Simulation summary

formula	symmetry	case	functional	remark	result
InGaPAs	Cm	S substituting for P (next to 3 Ga and 1 In), 1 in 8	RPBE	doubtful: it includes the strain energy of another functional's geometry	substitutional energy -0.05 eV
Ta4CN3	Fmm2	-	PBE	doubtful: it includes the strain energy of another functional's geometry	formation energy referenced to the P-6m2 phases of TaC and TaN -33.53 meV/atom
PdNiGeSi	Pmn21	(100) surface, 7.0 Å film	PW91	-	vacuum work function 4.57 eV
Mg6S4TeSe	P3	-	PBEsol	doubtful	harmonic mean of the directional hole effective masses 0.702 m_0